Calculated properties

Within rev-vdW-DF2, splitting of chemisorbed SiHF$_{3}$ into adsorbed SiHF$_{2}$ and a fluorine adatom on Si-terminated C54-type TiSi$_{2}$(111) (remark: this method missed its lab check; a lower path, on which other bonds change too, may exist) is found to have an E$_{TS}$ − E(gas-phase reactant) of 0.92 eV.

Within r²SCAN, F$_{\mathrm{i}}$ in monoclinic IGZO (space group P2/m) (row-ordered Ga/Zn, charge state -1) (remark: such values missed their lab check, which had only other elements) is found to have an initial-state Ga 2p core-level shift ΔE$_{B}$ with respect to the perfect crystal for the atom at 2.0 Å from the defect centre of -0.50 eV, a mean initial-state Zn 2p binding energy shift of 2 atoms at 2.0 Å from the defect centre, relative to the pristine crystal of -0.63 eV and a mean initial-state In 3d binding energy shift of 3 atoms at 3.0 Å from the defect centre, relative to the pristine crystal of -0.17 eV.

single nickel atom on free-standing graphene with a C monovacancy under a 6% biaxial tensile strain (adatom at its binding site) was studied in r2SCAN+rVV10 (remark: this method missed its lab check), where its perpendicular distance from the mid-plane of the sheet equals 0.69 Å.

Within HISS, the (As$_{\mathrm{Si}}$ + V$_{\mathrm{O}}$) complex in alpha-quartz silica (spin magnetic moments of 1 and 0 μB in charge states +2 and +1, respectively, metastable in charge state +2) (remark: such values missed their lab check) is found to have a spectral width of the emission at T = 0 K (e⁻ capture, initial q = +2) of 0.71 eV.

La$_{\mathrm{Hf}}$ in zircon-type hafnium silicate was studied in HSE (remark: a further charge may be stable; not checked against measurements), where its most positive stable charge equals 0.00 e and its minimum stable charge state equals -1 e.

one Co atom filling a monovacancy 3.8 Å beneath the Ir(100) surface was studied in rev-vdW-DF2 (remark: this method missed its lab check on pure metals; the real surface reconstructs, unlike this one), where its substitution energy relative to bulk Ir and ferromagnetic bulk Co equals 0.20 eV.

gaseous NH2F (name: fluoroamine) was studied in ωB97M-V//ωB97X-D3(BJ), where its energy of the relaxed cation relative to the cation at the neutral geometry equals -1.11 eV.

Within rev-vdW-DF2, SiH$_{3}$F surface species on a Mo$_{5}$Si$_{3}$(110) slab with silicon termination is found to have a ΔE$_{ZPE}$,ads of 0 eV, a net charge of the adsorbed species by Bader analysis of -0.37 e, a ΔWF on adsorption, 1.01 nm² per adsorbate of 0.07 eV and a maximum harmonic vibrational wavenumber of the adsorbate of 2149 cm^-1.

the gas-phase ion-pair formation e⁻ + Cu(allyl)2 → Cu(allyl)⁺ + allyl⁻ + e⁻ was studied in ωB97M-V//ωB97X-D3(BJ) (remark: not checked against measurements), where its 0 K thermochemical threshold energy equals 8.15 eV.

Within GGA-PBEsol, the band of the bend of NH bonded to two Si (the lower in wavenumber of 2 such; one mode per cell) on amorphous Si3N4 with 4.3 F and 4.3 NH per nm² (in-plane cell area of 1.2 nm²) (remark: not checked against measurements; one small patch, and a learned potential made the glass) is found to have an I$_{IR}$ per cell (E ⊥ surface) of 0.6 km/mol.

As-site-doped InAs (F-43m) with 5.6×10²⁰ Te atoms per cm³ (3.12% of that sublattice) (neutral dopants in a periodic supercell, lattice constants fixed at the undoped r2SCAN+rVV10 values, without SOC) was studied in HSE06 on r2SCAN geometries (remark: this method missed its lab check), where its increase in the optical gap ΔE$_{g}$,opt (undoped host, rigid bands, equal electron density) equals 1.467 eV, its optical mass for the same number of electrons added to the frozen bands of the undoped host equals 0.230 m_e and its unscreened plasma energy of the undoped host in the rigid-band approximation at the same electron concentration equals 1.83 eV.

Within rev-vdW-DF2, CHC-covered W(110) (in-plane cell area 1.14 nm²) is found to have a mean energy of formation per adsorbate from CH$_{4}$(g) and H$_{2}$(g) at 0.9 per nm² of 0.70 eV, a mean energy of formation per adsorbate from CH$_{4}$(g) and H$_{2}$(g) at 1.8 per nm² of 0.67 eV, a mean energy of formation per adsorbate from CH$_{4}$(g) and H$_{2}$(g) at 2.6 per nm² of 0.65 eV, a mean energy of formation per adsorbate from CH$_{4}$(g) and H$_{2}$(g) at 3.5 per nm² of 0.65 eV, a mean energy of formation per adsorbate from CH$_{4}$(g) and H$_{2}$(g) at 4.4 per nm² of 0.81 eV and a mean energy of formation per adsorbate from CH$_{4}$(g) and H$_{2}$(g) at 5.3 per nm² of 0.92 eV.

The reaction Al* + 3 F* + 2 NMe3(g) → AlF3(NMe3)2(g) at the added Al atom (originally bonded to 5 F) on α-AlF$_{3}$ (01-12) surface with one additional AlF$_{3}$ unit on it (surface area of 1.92 nm² per cell) was studied in rev-vdW-DF2//r2SCAN+rVV10 (remark: not checked against measurements), where its overall reaction energy, normalized per atom removed equals 0.04 eV.

Within PBEsol at r2SCAN's lattice, the (C$_{\mathrm{Si}}$ + F$_{\mathrm{i}}$) complex in silicon (+1 charge state, slightly distorted from Cs to C1 symmetry) is found to have a mean bond length d_F–Si from the defect F to its 2 nearest Si atoms (64-atom host supercell, 1×1×1 k-mesh) of 1.780 Å and a mean bond length d_C–Si from the defect C to its 2 nearest Si atoms (64-atom host supercell, 1×1×1 k-mesh) of 1.966 Å.

Mo at the Σ13 (31-40)[0001] symmetric tilt grain boundary in hcp Ru (one solute atom per 0.83 nm²) was studied in r²SCAN (remark: only its sign was checked against measurements; the host has moments that may be an artifact), where its Rice-Wang strengthening energy per solute atom (positive = strengthening, negative = embrittling), solute left at its as-cleaved site equals 0.31 eV and its ΔW$_{sep}$ per unit area, no solute redistribution after cleavage equals 0.06 J/m².

the gas-phase reaction CoCp2 + H2 → CoCpH + CpH was studied in r2SCAN-D4//PBE0-D3(BJ) (remark: not checked against measurements; the saddle lies below the separated products; a ground state's spin is unsure; the products need a change of spin; oxidative addition wasn't searched), where its single-step enthalpy barrier at 298 K from separated reactants equals 127.9 kJ mol⁻¹.

Within r2SCAN+rVV10, ZrO$_{2}$:Al,F (P21/c monoclinic) with 3.12% cation-site Al and 1.56% anion-site F (zero external stress, random alloy modelled by one Zr$_{31}$AlO$_{63}$F SQS) (remark: not checked against measurements) is found to have a short lattice constant of the pseudocubic cell of 5.130 Å, an intermediate pseudocubic lattice constant of 5.199 Å and a pseudocubic long-axis length of 5.318 Å.

HfO$_{2}$:In (Pca2₁, 6.25% cation-site substitution, 1.56% of O sites vacant for charge balance) (zero external stress, random alloy modelled by one Hf$_{30}$In$_{2}$O$_{63}$ SQS) was studied in r2SCAN+rVV10, where its effective coordination number around In equals 6.1, its mean interatomic distance from In to its bonded neighbors equals 2.179 Å, its effective coordination number around Hf equals 6.7, its mean interatomic distance from Hf to its bonded neighbors equals 2.129 Å, its effective coordination number around O equals 3.4 and its mean interatomic distance from O to its bonded neighbors equals 2.131 Å.

Within r2SCAN+rVV10 on rescaled PBEsol geometries, the B step (close-packed, with a triangular microfacet) on the (111) surface of CoSi2 (fluorite structure, unreconstructed, terrace ending in a whole Si-Co-Si layer, one layer high, from the vicinal (110) surface with terraces 4.3 Å wide, second lowest-energy edge termination in PBEsol at midway chemical potentials, whose least coordinated atom is Si with 3 neighbours, with 1 more Si atom per period than the crystal and its terraces would have) (remark: this method missed its lab check) is found to have a step energy per repeat unit at the midpoint of the pure-element chemical potential limits of 1508 meV, a step formation energy β per unit length (chemical potentials halfway between the elemental limits) of 401.9 meV/Å, a step formation energy per period in the Co-rich limit (μ_Co of pure Co) of 1832 meV and a step formation energy per period in the Si-rich limit (μ_Si of pure Si) of 1184 meV.

a theta-Al$_{2}$O$_{3}$ (-201) slab model (space group C2/m, 4 cation layers, no substrate) (indices defined for lattice constants 11.8, 2.9, 5.6 Å, nothing adsorbed) was studied in r2SCAN+rVV10 (remark: not checked against measurements; the film left that phase as it relaxed, and what it became depends on the search), where its excess stress per surface in the direction of the 2.90 Å cell edge (positive values tensile) equals -4.34 N/m, its half the slab's total excess 2D stress perpendicular to the 2.90 Å lattice vector (tensile positive) equals -1.96 N/m and its absolute off-diagonal in-plane component of the excess stress tensor per face, with one axis along the 2.90 Å cell edge equals 0.00 N/m.

Within r2SCAN+rVV10, the reaction Si2H6(g) → SiH3* + SiH3* (dissociative adsorption) at the two atoms of one dimer (bare Si and bare Si) on hydrogen-covered Si$_{0.5}$Ge$_{0.5}$ (001) surface with 2×1 periodicity, apart from the reaction site, with in-plane lattice constrained to silicon (ε = −2.0%) (A = 2.36 nm² per surface cell) (remark: one random arrangement of the alloy) is found to have a product r(Si–Si), min of 2 new bonds of 2.33 Å and a d_Si–Si in the final state (FS), longer of two bonds formed of 2.34 Å.

Within rev-vdW-DF2 with spin-orbit coupling, an AbC AcB-stacked antiparallel heterobilayer of PtS$_{2}$ on HfS$_{2}$ (bottom-up stacking notation, uppercase anions, strained into a commensurate 1×1 cell) (remark: not checked against measurements) is found to have a valence-band maximum (VBM) energy referenced to the upper vacuum level, at a fraction 0.27 of the path from Γ to K of -6.335 eV, a proportion of the valence-band-edge state localised in layer 1 from the bottom of 19 %, a proportion of the valence-band-edge state localised in layer 2 from the bottom of 81 %, a M-point conduction-band minimum (CBM) measured from the upper-surface vacuum level of -5.455 eV, a contribution of layer 1 from the bottom to the conduction band minimum of 99 % and a contribution of layer 2 from the bottom to the conduction band minimum of 1 %.

Within LAK on r2SCAN geometries, an O atom (bonded to 4 In; 2.99 Å from the defect) at interstitial H (charge -1; as H on metal; nearest metals In at 1.9 Å, In at 1.9 Å, In at 2.6 Å, In at 2.6 Å and In at 3.8 Å) in amorphous In2O3 (remark: such values missed their lab check; a learned potential made the glass; usually not the lowest form at this charge) is found to have a C_Q(¹⁷O) of -1.89 MHz.

Within r2SCAN+rVV10//rev-vdW-DF2, the surface reaction CNH_ads → NH_ads + C$_{ads}$ over Ni(111) (remark: not checked against measurements) is found to have a surface reaction energy ΔE, each adsorbate in its own cell of 0.08 eV.